First-principles data

When BaTaNbO6 in P3c1 is calculated with PBEsol, Reuss's bound at 300 K, the PBEsol Reuss bulk modulus KR at room temperature is 79.6 GPa.
We ran r2SCAN on ThC2N4 in P4/mmm and found that its net spin moment is 0.00 Bohr magnetons per atom.
We ran PBEsol on sodium rhodanide in Pca2_1 and found that its net spin moment is 0.00 Bohr magnetons per atom.
We ran r2SCAN+D4 on Bi2YO3Cl3 in Pmmn and found that its lowest optical phonon frequency at Γ is 57 1/cm, its highest Γ-point phonon frequency including LO–TO splitting is 561 1/cm and its lowest principal value of static εr is 10.37.
When TaHgS2 in Aem2 (wavelength: 1100, thickness: 10) is calculated with r2SCAN, the absolute reflectance anisotropy between polarizations at 1100 nm is 65 points.
When K4BeAs2 in R-3m is calculated with HSE06, the calculated lowest direct bandgap is 1.57 eV.
We ran r2SCAN on TlTe2 in I4/mmm and found that its formation energy per atom is -0.15 eV/atom.
When K4NbSe4F in P-43m is calculated with r2SCAN, the formation energy per atom is -1.61 eV/atom.
When Ir6GeP2 in P-3m1 is calculated with r2SCAN, the average volume per atom is 14.7 A^3/atom.
When SnEu2Cl6 in P-3m1 is calculated with r2SCAN+rVV10 (remark: the magnetic order is undecided), the net spin moment is 1.56 Bohr magnetons per atom.
When rock-salt SnP in Fm-3m is calculated with PBEsol, the electron-phonon-coupling-weighted log-average phonon energy is 20.6 meV, the λL (clean limit) is 27 nm, the ξ0 (clean limit) is 1473 nm, the λ⟨ω²⟩ is 242 meV² and the thermodynamic critical magnetic field at 0 K is 6 mT.
We ran r2SCAN+rVV10 on ZnLu2Se4 in Fd-3m and found that its net spin moment is 0.00 Bohr magnetons per atom.
When Mg4NF5 in Cmmm is calculated with HSE06, the calculated lowest direct bandgap is 5.55 eV.
When PdNaP in P2_13 is calculated with r2SCAN, the average volume per atom is 20.3 A^3/atom.
We ran r2SCAN+rVV10 on La2SiTe in R-3m and found that its net spin moment is 0.00 Bohr magnetons per atom.
We ran r2SCAN on Th3P4-type Th3Sb4 and found that its frequency shift per unit pressure of the highest Gamma-point phonon is 3.01 cm⁻¹ per GPa, its Gruneisen parameter of the highest-frequency Gamma-point phonon is 1.70, its pressure derivative of the highest Raman-active phonon frequency is 2.83 cm⁻¹ per GPa, its lowest mode Grüneisen parameter among Γ-point phonons above 50 cm⁻¹ is 0.88, its bulk modulus from hydrostatic compression is 81 GPa and its frequency of the highest optical mode at q = 0 neglecting LO–TO splitting is 144 1/cm.
When Sr3SnS4 in Cmc21 is calculated with r2SCAN, the electron DOS mass is 1.04 mₑ, the m*e along the lightest axis is 0.39 mₑ, the electron effective mass in the heaviest direction is 0.53 mₑ, the energy of the next band above the CBM at the same k-point, relative to the CBM is 0.03 eV, the DOS effective mass md* for holes is 0.20 mₑ and the smallest principal effective mass of holes is 0.19 mₑ.
When SnGeS2 in R3m is calculated with r2SCAN, the net spin moment is 0.00 Bohr magnetons per atom.
When Ti2H in Pn-3m is calculated with r2SCAN, the formation energy per atom is -0.23 eV/atom.
When Zn2PCl in P-4m2 is calculated with r2SCAN+rVV10, the bulk modulus K is 54 GPa.
When Bi2C3N6 in R-3c is calculated with r2SCAN (remark: without LO-TO splitting), the maximum zone-center phonon frequency (no LO-TO splitting) is 2200 1/cm.
When thallium(I) tungstate in P-3m1 is calculated with r2SCAN, the electron DOS mass is 3.68 mₑ, the m*e along the lightest axis is 0.98 mₑ, the electron effective mass in the heaviest direction is 1.54 mₑ, the energy of the next band above the CBM at the same k-point, relative to the CBM is 0.44 eV, the DOS effective mass md* for holes is 6.33 mₑ and the smallest principal effective mass of holes is 1.57 mₑ.
We ran TASK on AgGaSiSe4 in Pc and found that its calculated Eg^dir − Eg (TASK) is 0.13 eV.
When CdTi2C MAX phase is calculated with r2SCAN, the calculated band gap is 0.00 eV.